We ran LDA on HfZrVN<sub>3</sub> in P3m1 (lattice fixed to that of HfZrTiN<sub>3</sub>) and found that its electronic density of states near the Fermi level (within about 0.2 eV) is 0.522 states/eV per atom. We ran LDA on Ti<sub>2</sub>HfGa<sub>5</sub> in I4mm and found that its electronic density of states near the Fermi level (within about 0.2 eV) is 0.535 states/eV per atom. We ran PBEsol on Ba2MoO4 in I4/mmm and found that its electronic density of states near the Fermi level (within about 0.2 eV) is 0.394 states/eV per atom. When Hf<sub>2</sub>ZrGa<sub>3</sub> in Cmmm (biaxially strained by +0.75% in the (001) plane) is calculated with r²SCAN+SOC, the electronic density of states near the Fermi level (within about 0.2 eV) is 0.608 states/eV per atom, the E(ε) − E(0) is 1.220 meV/atom and the mean in-plane normal stress in the tension-positive convention is 1.365 GPa.